Formula & Space group & Method & Result \\
\hline
Al$_{2}$BrCuSe$_{3}$ & Cm, no. 8 & r2SCAN+rVV10 & net magnetic moment μ 0.0 μB/atom \\
AuBr$_{6}$CuRb$_{2}$ & C2/m, no. 12 & HSEsol & formation energy -1.0 eV atom⁻¹ \\
Fe$_{2}$O$_{7}$Sr$_{4}$ & C2/m, no. 12 & r2SCAN+U & cell volume per atom 14 Å3/atom \\
LiNdSe$_{2}$ & P$\bar{3}$m1, no. 164 & r2SCAN+rVV10 & cell volume per atom 25 Å3/atom \\
B$_{10}$C$_{2}$Ti$_{7}$ & R$\bar{3}$m, no. 166 & r2SCAN & net magnetic moment μ 0.0 μB/atom \\
potassium ferrate(V) (K$_{3}$FeO$_{4}$) & I$\bar{4}$2m, no. 121 & r2SCAN & weight fraction released as O$_{2}$ in the first step 4.5 % \\
Ag$_{6}$NaO$_{8}$ & Fm$\bar{3}$m, no. 225 & r2SCAN & formation energy -0.3 eV atom⁻¹ \\
LuAP (LuAlO$_{3}$) & P6$_{3}$/mmc, no. 194 & HSE06 & calculated bandgap 5.3 eV \\